Ca3 O1 Sn1 (P6_3/mmc)
functional: HSE
formation energy per atom: -1.7 eV/atom

PbBiTe2 (R-3m)
functional: r2SCAN+rVV10
crystal density: 8.38 g/cm^3
formation energy with respect to competing phases: 134 meV atom⁻¹
energy of cohesion: 2.89 eV/atom
electronic DOS g(E_F): 0.56 per eV per atom

As1 Mn2 Te1 (I-42d)
functional: r²SCAN
V/N: 27 Å^3/atom

AuBe5-type ZrCu5, face: (1 0 0)
functional: a learned potential, on slabs that it relaxed and DFT didn't
weighted surface energy ⟨γ⟩ from the Wulff construction (slabs optimised with an ML potential, not with DFT): 2.03 J/m2
fractional contribution of the dominant facet family to the Wulff surface area, using MLFF-relaxed rather than DFT-relaxed slabs: 31 %
equilibrium crystal shape (ECS) flatness (slabs relaxed by ML potential, not DFT): 1
equilibrium crystal shape (ECS) elongation from MLFF-relaxed slabs without DFT relaxation: 1
Wulff shape sphericity (MLIP-relaxed slabs, no DFT relaxation): 0.98
{100} contribution to the surface area of the equilibrium crystal shape (ECS), from slabs optimized with an ML potential rather than DFT: 10 %

Ba1 O4 Rb1 Sb1 (Pnma)
functional: r²SCAN
bulk modulus: 45 GPa

Pt2 Si1 Tl1 (Pmmn), (001) surface plane
functional: GGA-PBEsol
E_surf: 0.6 J/m2

Al1 Co2 Nd2 (P4/mbm)
functional: r²SCAN
formation energy per atom: -0.1 eV/atom

Bi1 Nb2 S4 (Pmc2_1)
functional: r2SCAN+rVV10
V/N: 23 Å^3/atom